{"compound": "monoclinic AgScF6", "space_group": "P21/c, monoclinic", "method": "r2SCAN+rVV10", "net spin moment [μB per atom]": 0.00}
{"compound": "trigonal La3Mg2In", "space_group": "P-3m1, trigonal", "method": "DFT-r2SCAN", "crystallographic density Dx [g/cm³]": 5.15, "energy relative to the most stable decomposition products [meV/atom]": 15, "atomisation energy per atom [eV/atom]": 3.25, "total DOS at the Fermi energy [per eV per atom]": 1.08}
{"compound": "K2HgSiS4", "space_group": "I-4", "method": "DFT-PBE", "crystallographic density Dx [g/cm³]": 3.30, "energy relative to the most stable decomposition products [meV/atom]": 30, "atomisation energy per atom [eV/atom]": 3.20}
{"compound": "tetragonal BaOs2P2", "space_group": "I4/mmm, tetragonal", "method": "DFT-r2SCAN", "net spin moment [μB per atom]": 0.00}
{"compound": "trigonal PtTeSe", "space_group": "P3m1, trigonal", "method": "DFT-r2SCAN", "ρ(300 K) [μΩ cm]": 49.0}
{"compound": "NaAgSi", "space_group": "F-43m", "method": "DFT-r2SCAN", "formation energy per atom [eV/atom]": 0.35}
{"compound": "DyCrB4", "space_group": "Pbam", "method": "DFT-r2SCAN", "crystallographic density Dx [g/cm³]": 7.28, "energy relative to the most stable decomposition products [meV/atom]": -119, "total DOS at the Fermi energy [per eV per atom]": 0.04}
{"compound": "OsSi", "space_group": "Pm-3m", "method": "DFT-r2SCAN", "net spin moment [μB per atom]": 0.00}
{"compound": "triclinic As2Te3O11", "space_group": "P-1, triclinic", "method": "r2SCAN+D4", "formation energy per atom [eV/atom]": -1.19}
{"compound": "orthorhombic BC2N", "space_group": "P2221, orthorhombic", "method": "r2SCAN+D4", "minimum VB1–VB2 splitting over states near the VBM [eV]": 0.18, "hole effective mass in the lightest direction [mₑ]": 0.43, "maximum eigenvalue of the hole effective-mass tensor [mₑ]": 0.67, "vertical energy spacing from the valence band edge to the next band below [eV]": 0.19}
{"compound": "rhombohedral CuInAl4S8", "space_group": "R3m, rhombohedral", "method": "DFT-HSE06", "calculated band gap Eg [eV]": 2.02}
{"compound": "Na4CaSb2", "space_group": "R-3m", "system": "start: r²SCAN", "method": "GW (G0W0 from r2SCAN)", "calculated band gap Eg [eV]": 1.79}